Calculated properties

BeZnAl2As2Te2 in P-421m, Zn-on-Al antisite defect | a hydrogen-like model (on r²SCAN's band mass) (remark: a hydrogen-like estimate) | defect acceptor level above the valence band edge: 0.09 eV | deepest defect level measured from the nearest band edge: 0.09 eV
chalcopyrite In0.5Al0.5As, Be at the Al position | a hydrogen-like model (on r²SCAN's band mass) (remark: a hydrogen-like estimate) | defect acceptor level above the valence band edge: 0.04 eV | deepest defect level measured from the nearest band edge: 0.04 eV
w-BAs, Be at the B position | a hydrogen-like model (on r²SCAN's band mass) (remark: a hydrogen-like estimate) | defect acceptor level above the valence band edge: 0.06 eV | deepest defect level measured from the nearest band edge: 0.06 eV
AgMgAlS3 in Cc, P at the S position | r²SCAN+rVV10, against HSE06's band edges | defect acceptor level above the valence band edge: 1.40 eV | deepest defect level measured from the nearest band edge: 1.40 eV
KCuU2V2O12 in P21/c, N on O's site | r²SCAN, against HSE06's band edges | defect acceptor level above the valence band edge: 0.84 eV | deepest defect level measured from the nearest band edge: 0.84 eV
BaGeN2 in Cmce, Ga at the Ge position | r²SCAN, against HSE06's band edges | defect acceptor level above the valence band edge: 0.56 eV | deepest defect level measured from the nearest band edge: 0.56 eV
Sr3Te2Br2 in R-3m, Rb at the Sr position | r²SCAN+rVV10, against HSE06's band edges | defect acceptor level above the valence band edge: 0.71 eV | deepest defect level measured from the nearest band edge: 0.71 eV | acceptor-related photoluminescence band maximum ħω_max: 2.00 eV | classical carrier capture barrier ΔEb: 2.07 eV
cubic Mg3P2, Li at the Mg position | r²SCAN, against HSE06's band edges | defect acceptor level above the valence band edge: 0.42 eV | deepest defect level measured from the nearest band edge: 0.42 eV
ZnO, Li at the Zn position | r²SCAN, against HSE06's band edges | defect acceptor level above the valence band edge: 0.36 eV | deepest defect level measured from the nearest band edge: 0.36 eV
Zn4CrON4 in I-4, Li at the Zn position | r²SCAN+rVV10, against HSE06's band edges | defect acceptor level above the valence band edge: 0.24 eV | deepest defect level measured from the nearest band edge: 0.24 eV
Cs8Zn11GeS16 in P1, Na at the Zn position | r²SCAN, against HSE06's band edges | defect acceptor level above the valence band edge: 1.22 eV | deepest defect level measured from the nearest band edge: 1.22 eV
LiAl2AsS2 in Cmc21, P on S's site | r²SCAN, against HSE06's band edges | defect acceptor level above the valence band edge: 0.93 eV | deepest defect level measured from the nearest band edge: 0.93 eV | acceptor-related photoluminescence band maximum ħω_max: 1.41 eV | classical carrier capture barrier ΔEb: 1.11 eV